Computed values

Compound; Symmetry; System; Theory; Result
ordered Ta₀.₅Nb₀.₅MoAs₂; Pm, no. 6; -1.2% biaxial strain in the (001) plane; PET-OMat-S (machine-learned potential); "strain energy per atom 3.381 meV atom⁻¹; direction-averaged in-plane stress σ_ip (positive for tension) -2.659 GPa"
epsilon-FeSi; P213; -0.5% biaxial strain in the (111) plane; GGA-PBE; "strain energy per atom 0.878 meV atom⁻¹; direction-averaged in-plane stress σ_ip (positive for tension) -2.439 GPa"
HfSn2GeO8; Pmmm; +0.8% biaxial strain in the (100) plane; GGA-PBEsol; "strain energy per atom 1.492 meV atom⁻¹; direction-averaged in-plane stress σ_ip (positive for tension) 2.534 GPa"
ordered Hf₀.₂₅Zr₀.₇₅N; C2/m, no. 12; -2% uniaxial strain along [100]; PET-MAD-S 1.6 (machine-learned potential); "strain energy per atom 3.905 meV atom⁻¹; applied uniaxial stress (σ > 0 for tension) -5.183 GPa"
2H-GaSb; -; -2% biaxial strain in the (10-10) plane; PET-OMat-S (machine-learned potential); "strain energy per atom 7.375 meV atom⁻¹; direction-averaged in-plane stress σ_ip (positive for tension) -2.003 GPa"
3R-GaSe; -; -1% biaxial strain in the (0001) plane; optB88-vdW; "strain energy per atom 1.562 meV atom⁻¹; direction-averaged in-plane stress σ_ip (positive for tension) -0.917 GPa"
WS2; P63/mmc; +3% biaxial strain in the (0001) plane, other dimensions held; PET-MAD-S 1.6+D3(BJ) (machine-learned potential); "strain energy per atom 33.22 meV atom⁻¹; direction-averaged in-plane stress σ_ip (positive for tension) 9.421 GPa"
CsLaNb₂O₇; P4/mmm, no. 123; -2% uniaxial strain along [100]; PET-MAD-S 1.6 (machine-learned potential); "strain energy per atom 4.451 meV atom⁻¹; applied uniaxial stress (σ > 0 for tension) -4.200 GPa"
PbFCl-type NdOCl; -; +0.5% uniaxial strain along [100]; PET-OMat-S (machine-learned potential); "strain energy per atom 0.107 meV atom⁻¹; applied uniaxial stress (σ > 0 for tension) 0.434 GPa"
CsRbO; F4̄3m, no. 216; -0.5% biaxial strain in the (001) plane; GGA-PBE; "strain energy per atom 0.278 meV atom⁻¹; direction-averaged in-plane stress σ_ip (positive for tension) -0.303 GPa"
ordered W₀.₅Mo₀.₅S₀.₅TeSe₀.₅; Pmn2₁, no. 31; +3.6% biaxial strain in the (010) plane, other dimensions held; MACE-MPA-0+D3(BJ) (machine-learned potential); "strain energy per atom 30.92 meV atom⁻¹; direction-averaged in-plane stress σ_ip (positive for tension) 6.055 GPa"
Si₂C₃; I4̄m2, no. 119; +5.4% shear strain between [110] and [001]; GFN1-xTB (tight binding); "strain energy per atom 18.04 meV atom⁻¹; shear stress σ_s 10.66 GPa"
8H-SiC; -; +0.5% uniaxial strain along [1-100]; Vashishta (force field); "strain energy per atom 0.267 meV atom⁻¹; applied uniaxial stress (σ > 0 for tension) 1.659 GPa"
SrLuCuS₃; Cmcm, no. 63; +3% biaxial strain in the (001) plane; r²SCAN; "strain energy per atom 15.34 meV atom⁻¹; direction-averaged in-plane stress σ_ip (positive for tension) 3.871 GPa"
Ti2Nb5; C2/m; +1% biaxial strain in the (001) plane; MACE-MPA-0 (machine-learned potential); "strain energy per atom 0.930 meV atom⁻¹; direction-averaged in-plane stress σ_ip (positive for tension) 0.888 GPa"
alpha-Ge₃N₄; -; +1% biaxial strain in the (0001) plane, other dimensions held; LDA; "strain energy per atom 3.244 meV atom⁻¹; direction-averaged in-plane stress σ_ip (positive for tension) 4.261 GPa"
ordered Zr₀.₅Ti₀.₅S₂; P3̄m1, no. 164; +2.4% biaxial strain in the (0001) plane, other dimensions held; MACE-MPA-0+D3(BJ) (machine-learned potential); "strain energy per atom 12.45 meV atom⁻¹; direction-averaged in-plane stress σ_ip (positive for tension) 3.814 GPa"
LiFeP; P4/nmm; +3% uniaxial strain along [001], other dimensions held; PET-MAD-S 1.6 (machine-learned potential); "strain energy per atom 3.934 meV atom⁻¹; applied uniaxial stress (σ > 0 for tension) 2.611 GPa"
In3GaN4; P-43m; -0.75% biaxial strain in the (001) plane; PET-OMat-S+D3(BJ) (machine-learned potential); "strain energy per atom 0.868 meV atom⁻¹; direction-averaged in-plane stress σ_ip (positive for tension) -1.286 GPa"
Mg2OsH6; Fm-3m; +3% biaxial strain in the (111) plane; PET-OMat-S (machine-learned potential); "strain energy per atom 6.699 meV atom⁻¹; direction-averaged in-plane stress σ_ip (positive for tension) 4.011 GPa"
Na₂PtO₂; Immm, no. 71; +2.4% biaxial strain in the (001) plane, other dimensions held; PET-OMAD-S (machine-learned potential); "strain energy per atom 9.949 meV atom⁻¹; direction-averaged in-plane stress σ_ip (positive for tension) 4.645 GPa"
HgS; P63mc; +2.25% biaxial strain in the (0001) plane; r²SCAN; "strain energy per atom 6.851 meV atom⁻¹; direction-averaged in-plane stress σ_ip (positive for tension) 1.986 GPa"
ordered Si₃.₅Ge₁.₅C₂; Imm2, no. 44; -2.4% biaxial strain in the (001) plane; MACE-MPA-0 (machine-learned potential); "strain energy per atom 7.787 meV atom⁻¹; direction-averaged in-plane stress σ_ip (positive for tension) -3.781 GPa"
Al₂SiO₅; Pnnm, no. 58; +4.5% uniaxial strain along [001]; MACE-MPA-0+D3(BJ) (machine-learned potential); "strain energy per atom 17.19 meV atom⁻¹; applied uniaxial stress (σ > 0 for tension) 11.13 GPa"